{"compound": "Sc2GaP", "space_group": "Cmcm", "method": "r²SCAN", "longest Ga–neighbour distance in the first coordination sphere [angstrom]": 3.129}
{"compound": "LiCuGa2Se2S2", "space_group": "C2", "system": "-1.2% biaxial strain in the (010) plane", "method": "HSE06", "longest Ga–neighbour distance in the first coordination sphere [angstrom]": 2.404, "lattice strain perpendicular to the (010) planes [%]": 1.333}